First-principles data

We ran r2SCAN+rVV10 on an O atom (in N2O; bonded to N, and to Si of the surface) of reacted N2O (turned into CH3N2O (with CH3 from the slab, on Si)) on α-cristobalite SiO2(101) with 2.4 OSiMe3 and 2.4 OH per nm² (coverage 0.61 per nm²) (remark: one of several forms of this termination; other products may be lower) and found that its oxygen–nitrogen bond length is 1.39 Å, its O–Si bond length to the surface is 1.69 Å and its height h above the top non-H atom of the adsorbate-free slab is -0.2 Å.
When an O atom (bonded to N, and to Ti of the surface) of intact adsorbed N2O on pristine TiN (100) facet (at a coverage of 0.86/nm²) is calculated with r2SCAN+rVV10 (remark: at best metastable, as a reacted form is lower), the oxygen–nitrogen bond length is 1.32 Å, the O–Ti bond length to the surface is 2.14 Å and the height h above the top non-H atom of the adsorbate-free slab is 2.1 Å.
When the Oᵢ–Vac_Si center in beta-Si₃N₄ (P6₃/m, No. 176) (q = -3, point group Cs) is calculated with HSE06 at r2SCAN's lattice (remark: the defect has a further local mode, which wasn't calculated), the oxygen–nitrogen bond distance in the defect center is 1.318 Å.
When an O atom (in C3CoNO4; bonded to N, and to Si of the surface) of reacted Co(CO)3(NO) (inserted into a surface Si-Si bond) on silicon (100) surface in the 2×1 reconstruction with one hydrogen atom bonded to each dimer atom (at a coverage of 0.85/nm²) is calculated with r2SCAN+rVV10 (remark: other products may be lower), the oxygen–nitrogen bond length is 1.44 Å, the O–Si bond length to the surface is 1.69 Å and the height h above the top non-H atom of the adsorbate-free slab is 0.8 Å.
When an O atom (bonded to N, and to Al of the surface) of intact adsorbed Co(CO)3(NO) on pristine NiAl (110) facet (at a coverage of 1.08/nm²) is calculated with r2SCAN+rVV10, the oxygen–nitrogen bond length is 1.41 Å, the O–Al bond length to the surface is 1.81 Å and the height h above the top non-H atom of the adsorbate-free slab is 1.7 Å.
When the point defect Oᵢ in w-AlN (q = 0, point group Cs) is calculated with RPBE at r2SCAN's lattice, the oxygen–nitrogen bond distance in the defect center is 1.479 Å.
When an O atom (bonded to N) of intact adsorbed NO on pristine RuAl (110) facet (at a coverage of 1.00/nm²) is calculated with r2SCAN+rVV10 (remark: at best metastable, as a reacted form is lower), the oxygen–nitrogen bond length is 1.16 Å and the height h above the top non-H atom of the adsorbate-free slab is 3.2 Å.